First-principles data

- In<sub>2</sub>Zr<sub>3</sub>Si [P4/mmm], on the lattice of Zr3In2Al: HSEsol electronic density of states near the Fermi level (within about 0.2 eV) 0.457 states/eV per atom